Calculated properties

The (100) surface of hafnium niobium titanium carbide (Hf$_2$Nb$_3$TiC$_6$) (C2/m, no. 12) (4.8 Å thick film) was studied in vdW-DF-C09 (remark: doubtful: it includes the strain energy of another functional's geometry), where its specific surface energy equals 4.1 J m-2. Within HSE06+D3(BJ), a neutral Hf antisite on the Zr site ($\mathrm{Hf_{Zr}}$) (site 2 of 2) in hafnium zirconium titanium sulfide (Hf$_2$Zr$_2$TiS$_{10}$) (Cm, no. 8) (calculated in a cell of 30 atoms) is found to have a calculated largest gap near E$_F$ of 1.404 eV and a calculated highest occupied to lowest unoccupied eigenvalue gap of 1.404 eV. Within HSE06 hybrid DFT, the (010) surface of Au6Ag5Ge (C2/m) (8.6 Å film) is found to have a WF of 4.3 eV. lanthanum niobium silicide (LaNbSi$_3$) (P6$_3$/mmc, no. 194) was studied in SG4 (remark: doubtful: it includes the strain energy of another functional's geometry), where its ΔH$_f$ equals -0.8 eV atom⁻¹. Within PET-MAD-S 1.6 (machine-learned potential), the (11$\bar{2}$0) surface of Cu$_3$Al intermetallic (P3m1, no. 156) (4.0 Å thick film) is found to have a specific surface energy of 1.7 J m-2. Within EAM (force field), Ag$_7$PdAl intermetallic (Imm2, no. 44) is found to have a cell volume per atom of 17 Å^3/atom. Within r2SCAN+rVV10, a 2D sheet of 1T-CrTe$_2$ (2-layer-thick film) is found to have a magnetization M of 0.9 μB per atom. Pt substituting for Pd ($\mathrm{Pt_{Pd}}$) (site 4 of 4) in scandium palladium telluride (Sc$_2$Pd$_9$Te) (P4/mmm, no. 123) (with 5.56% platinum) was studied in WC (remark: doubtful), where its D(E) averaged from about 0.4 eV below to about 0.4 eV above E$_F$ equals 0.613 states/eV per atom. Within HSE06 hybrid DFT, a neutral vacant Sn site ($\mathrm{Va_{Sn}}$) (8-fold site) in CsRb$_3$Cd$_2$Sn$_2$ intermetallic (Pm, no. 6) (calculated in a cell of 32 atoms) is found to have a largest local spin magnetic moment μ$_{spin}$ of 0.000 μ_B. Cu substituting for Au ($\mathrm{Cu_{Au}}$) in Ca$_2$PtAu intermetallic (P4/mmm, no. 123) (on 1 of 8 sublattice sites) was studied in DFT (PBEsol), where its ΔE$_{sub}$ equals 1.4 eV. Within AM05, SrMn2SiGe (Cmcm) is found to have a cell volume per atom of 17 Å^3/atom. Within r2SCAN meta-GGA, In substituting for Sn ($\mathrm{In_{Sn}}$) in strontium tin oxide (Sr$_4$SnO$_6$) (R$\bar{3}$c, no. 167) (on 1 of 4 sublattice sites) is found to have a ΔE$_{sub}$ of 2.4 eV.